First-principles data

Calculations on Cu2InSbS4 (space group Cm, no. 8) with r²SCAN+rVV10, at 0 K, by one route yield a Psp of 29.4 μC/cm2.